formula	space group	case	theory	remark	result
hexagonal ordered Ba0.5Ca0.5Ag2	#191	-	DFT (r2SCAN)	-	bulk resistivity at room temperature 14.0 uOhm cm
BaAl2Ge2	Pnma	holes	r2SCAN + spin-orbit coupling	The undoped crystal's own electrons and holes change the coefficient by 10 μV/K or more up to 10²⁰ per cm³ at 300 K, up to 10²⁰ at 600 K and up to 10²⁰ at 900 K, and the second set's often at heavier doping and lower temperature too. Those values, of which some even have their sign reversed, hang on the overlap, and on giving electrons and holes the same relaxation time. r2SCAN can close a real gap. HSE06 gives these bands no gap	maximum S²σ/τ at 300 K 5.7 ×10¹⁰ W/(m K² s); maximum S²σ/τ at 600 K 14 ×10¹⁰ W/(m K² s); maximum S²σ/τ at 900 K 23 ×10¹⁰ W/(m K² s)
monoclinic SrZnV2O7	#14	300 K	DFT (r2SCAN)	-	percentage ratio of third-order to harmonic forces under classical thermal sampling 15; four-phonon percentage of the total scattering rate of heat-carrying phonons 13; coherence contribution to lattice thermal conductivity in percent 25
monoclinic NaInCr2O8·2H2O	#12	hole transport	r2SCAN + spin-orbit coupling	-	thermoelectric power (TEP) at 600 K with doping of 1e+18 per cubic centimetre 792 μV K⁻¹; thermoelectric power (TEP) at 600 K with doping of 1e+19 per cubic centimetre 594 μV K⁻¹; thermoelectric power (TEP) at 600 K with doping of 1e+20 per cubic centimetre 397 μV K⁻¹; thermoelectric power (TEP) at 600 K with doping of 1e+21 per cubic centimetre 209 μV K⁻¹
orthorhombic dicopper tin trisulfide (Cu2SnS3)	#36	-	DFT (r2SCAN)	-	root-mean-square displacement of sulfur atoms along a at 298 K 0.099 Å; u_rms(S) along b at 298 K 0.100 Å; u_rms of S along c at 298 K 0.098 Å
rhombohedral Ag6MgF8	#148	-	DFT (r2SCAN)	-	conduction-band Fröhlich electron–phonon coupling constant 2.89; electron-polaron binding energy Eb 96 meV; polaron effective mass m*p (electron) 0.92 m₀; average LO phonon energy 32 meV
Dy(OH)2Cl	P21/m	-	hybrid DFT (HSE06)	-	high-frequency dielectric constant ε∞ 3.26; refractive index n 1.81; n_max − n_min 0.056; below-gap reflectance 0.083; electronic polarizability 7.08 Å³ per formula unit
monoclinic Ga4SnO8	#12	-	DFT (r2SCAN)	-	frequency of the most intense IR-active phonon 454 cm-1; IR intensity of the most intense mode 1742 km/mol; sum of infrared (IR) band intensities 8486 km/mol; maximum polar-mode LO frequency ωLO 772 cm-1